[HSE06] c-BN, silicon-vacancy pair (SiB–VN), charge +1, spin 1/2, about Cs symmetry, nucleus: B with 4 N at 1.55 to 1.56 Å, 2.47 Å from the atom with the most spin, mean of 2 alike (remark: in a test radical the isotropic part was over 25% off the all-electron value): boron-11 hyperfine tensor eigenvalue closest to zero = 9.52 MHz, intermediate-magnitude principal value of the ¹¹B hyperfine tensor = 9.81 MHz, largest-magnitude principal value of the ¹¹B hyperfine tensor = 15.0 MHz, core polarisation term of the ¹¹B isotropic HFCC = -1.39 MHz